Simulation summary

| formula | case | theory | IAO charge on Y [e] | q(citrate), IAO [e] | mean IAO partial charge on the H₂O ligands [e] | IAO partial charge of the most positively charged hydrogen atom [e] |
|---|---|---|---|---|---|---|
| aqueous [Y(C$_{6}$H$_{6}$O$_{7}$)(H$_{2}$O)$_{5}$]⁺ ion | square antiprismatic, singlet, ligand bound by 1 alcohol OH and 2 carboxyl O, protonated at carboxyl O and coordinated alcohol O; ligand, in any protonation state: citrate | ωB97M-V/SMD//B3LYP-D4 with no outer waters | 1.43 | -1.26 | 0.17 | 0.435 |